First-principles data

reduced-density amorphous InGaZnO4 (ρ = 4.75 g cm⁻³), In atom (bonded to 4 O and 1 H; to 5 O without the defect; 2.23 Å from the defect) at an O vacancy holding one H (charge -1; as H on metal; the missing O was bonded to 2 In and 1 Ga; nearest metals Ga at 1.8 Å, In at 2.2 Å, Zn at 2.7 Å, Ga at 3.0 Å and In at 3.2 Å) | HSE06 on r²SCAN geometries (remark: such values missed their lab check, which had only other elements; a learned potential made the glass; it may ionize in a larger cell; metals trap two of the electrons, and in HSE06 such forms are almost never as stable as charge +1) | quadrupole coupling C_Q of ¹¹⁵In 264 MHz